{"formula": "In2HfCl2Br4", "sg": "C2/m", "case": "(001) surface, 11.9 Å film", "xc": "HISS+SOC", "theoretical smallest direct gap [eV]": 4.248}
{"formula": "orthorhombic ordered Ta0.5Nb0.5W", "sg": "Pmmm, no. 47", "case": "neutral vacant tantalum site, 32-atom supercell, referenced to the pure elements", "xc": "SevenNet-l3i5 (machine-learned potential)", "defect formation energy [eV]": 2.62}
{"formula": "monoclinic Mg3Sn2ZnO6", "sg": "Pm, no. 6", "case": "neutral vacant oxygen site (next to 4 Mg), 24 atoms/cell", "xc": "HSE06+D3(BJ)", "theoretical widest gap near the Fermi level [eV]": 1.426, "theoretical gap between filled and empty levels [eV]": 1.426}
{"formula": "TaV2Mn3", "sg": "P4/mmm", "case": "(110) surface, 8.2 Å film", "xc": "r2SCAN+rVV10", "remark": "doubtful", "work function [eV]": 4.77}